DFT results

At the r2SCAN level, SrAl2Sb2O7 (R32) shows a mean on site force constant (Sr) of 86 N/m, a mean on site force constant (Al) of 461 N/m, a mean on site force constant (Sb) of 380 N/m and a mean on site force constant (O) of 248 N/m. According to r2SCAN+SOC, free carriers (electrons) in AgPtF<sub>5</sub> (C2/c) (remark: The undoped crystal's own electrons and holes change the coefficient by 10 μV/K or more up to 10¹⁹ per cm³ at 600 K and up to 10²⁰ at 900 K, and the second set's often at heavier doping and lower temperature too. Those values hang on the gap, and on giving electrons and holes the same relaxation time. r2SCAN usually makes a gap too narrow. HSE06 gives these bands a gap of 1.82 eV) has a Seebeck coefficient at 300 K (doping 1e+18 per cm³) of -740 μV/K, a Seebeck coefficient at 300 K (doping 1e+19 per cm³) of -542 μV/K, a Seebeck coefficient at 300 K (doping 1e+20 per cm³) of -344 μV/K and a Seebeck coefficient at 300 K (doping 1e+21 per cm³) of -146 μV/K. At the r2SCAN+rVV10 level, KInTe<sub>2</sub> (I4/mcm) (at 300 K) shows a lattice thermal conductivity within one 100 nm grain (a) of 0.70 W/(m K), a lattice thermal conductivity within one 100 nm grain (b) of 0.70 W/(m K) and a lattice thermal conductivity within one 100 nm grain (c) of 2.3 W/(m K). At the HSE06 level, Nd<sub>3</sub>NiAlS<sub>7</sub> (P6<sub>3</sub>) shows an electronic permittivity of 6.34, a refractive index of 2.52, a birefringence of 0.021, a reflectance below the gap of 0.186 and an electronic polarisability of 40.0 Å³ per formula unit. According to HSE06+SOC, free carriers (electrons) in Ca<sub>3</sub>SnF<sub>2</sub> (Cmcm) has a Seebeck coefficient at 600 K (doping 1e+18 per cm³) of -635 μV/K, a Seebeck coefficient at 600 K (doping 1e+19 per cm³) of -437 μV/K, a Seebeck coefficient at 600 K (doping 1e+20 per cm³) of -246 μV/K and a Seebeck coefficient at 600 K (doping 1e+21 per cm³) of -104 μV/K. At the r2SCAN+SOC level, AgMgGaTe<sub>3</sub> (Cm) (remark: The undoped crystal's own electrons and holes change the coefficient by 10 μV/K or more up to 10¹⁸ per cm³ at 600 K and up to 10¹⁹ at 900 K, and the second set's often at heavier doping and lower temperature too. Those values, of which some even have their sign reversed, hang on the gap, and on giving electrons and holes the same relaxation time. r2SCAN usually makes a gap too narrow. HSE06 gives these bands a gap of 0.97 eV) shows a undoped conductivity over relaxation time (300 K) of 2.7e-05 ×10¹⁸ per Ω m s, a undoped conductivity over relaxation time (600 K) of 0.025 ×10¹⁸ per Ω m s and a undoped conductivity over relaxation time (900 K) of 0.30 ×10¹⁸ per Ω m s. At the r2SCAN level, BaZrGe<sub>3</sub>O<sub>9</sub> (P-6c2) (remark: signs depend on the cell's orientation) shows a Pockels coefficient (r22) of -0.95 pm/V. At the r2SCAN level, Ce<sub>3</sub>MnGaS<sub>7</sub> (P6<sub>3</sub>) (at 600 K) shows a lattice thermal conductivity of 1.0 W/(m K), an isotopically pure lattice thermal conductivity of 1.0 W/(m K), a lattice thermal conductivity in 100 nm grains of 0.84 W/(m K), a lattice thermal diffusivity of 0.56 mm²/s, an isochoric heat capacity of 1.80 MJ/(m³ K) and a heat capacity weighted anharmonic linewidth percent of frequency of 6.0.